First-principles data

At the HSE06+D3 level, CdI2-type ytterbium(II) iodide (remark: doubtful: two programs disagree under rVV10; 4f levels left out) shows a calculated band gap Eg of 4.8 eV.

At the WC level, tetragonal FeNi9Cu2 [#123] (uniaxially strained by +2.4% along [001]) shows a calculated band gap Eg of 0.0 eV.

At the HSE06 level, C15 LaFe2 [Fd-3m] shows a calculated band gap Eg of 0.0 eV.

According to HSE06, hexagonal ordered Zr0.5Hf0.5Ga2 [#191] has a calculated band gap Eg of 0.0 eV.

At the PBE0@PBE level, WTeO6 [Cmmm] (+1.6% biaxial strain in the (100) plane, other dimensions held) shows a calculated band gap Eg of 3.2 eV.

According to LDA, Be2Si2P3Bi [C2] has a calculated band gap Eg of 0.2 eV.

At the HSE06 level, rhombohedral Cd6Zn [#148] shows a calculated band gap Eg of 0.0 eV.

At the HSE06 level, SnGe2C3Si2 [P1] shows a calculated band gap Eg of 0.6 eV.

According to PBEsol, cubic SrPtGe [#198] has a calculated band gap Eg of 0.0 eV.

According to M11-L, trigonal TiCo2NiSi5 [#156] has a calculated band gap Eg of 0.0 eV.

At the PBE0-1/3 level, Cd5ZnSSe5 [P3m1] (-3% biaxial strain in the (0001) plane) shows a calculated band gap Eg of 2.7 eV.

According to evGW0@PBEsol, monoclinic ordered TlBr0.8I0.2 [#12] has a calculated band gap Eg of 3.2 eV.

At the r²SCAN level, monoclinic Ca2UAs2O10 [#12] shows a calculated band gap Eg of 2.3 eV.

According to evGW0@r2SCAN, orthorhombic Al4CO4 (aluminum tetraoxycarbide) [#36] (+2.25% [010]/[100] shear strain) has a calculated band gap Eg of 6.3 eV.

At the vdW-DF level, bcc chromium (biaxial ε∥ = +1%, (001) plane) shows a calculated band gap Eg of 0.0 eV. As measured, unstrained Cr (bcc, Im-3m) has a band gap of 0 eV (a metal, no gap).

At the r²SCAN level, Zn6S3SeTe2 [Cm] shows a calculated band gap Eg of 1.2 eV.

At the rVV10 level, C4S6 [P21/c] (-2% biaxial strain in the (010) plane) shows a calculated band gap Eg of 1.6 eV.

According to HSE06, tetragonal SnPtS4 [#115] has a calculated band gap Eg of 2.3 eV.

At the r2SCAN+D3(BJ) level, HfSnPtSe6 [P3m1] (on the lattice of TiSnPtSe6) shows a calculated band gap Eg of 0.3 eV.

According to PBE0, tetradymite-type Bi2Te2Se [R-3m] (+4.5% uniaxial strain along [11-20], other dimensions held) has a calculated band gap Eg of 1.1 eV. Measurements on unstrained Bi2Te2Se (R-3m) find a band gap of 0.3 eV.

At the PBEsol level, tetragonal tungsten bronze K3Li2Nb5O15 [#127] (biaxial ε∥ = +1.5%, (110) plane) shows a calculated band gap Eg of 1.7 eV. Measurements on unstrained K3Li2Nb5O15 (P4bm) find a band gap of 3.2 eV (298 K).

According to MS-PBEl, rhombohedral YNi4Ga2Al [#166] has a calculated band gap Eg of 0.0 eV.

At the LDA level, Pb3CdTe4 [P-43m] shows a calculated band gap Eg of 0.0 eV.

At the HSE06 level, tetragonal Cs2ScI5 [#123] shows a calculated band gap Eg of 3.1 eV.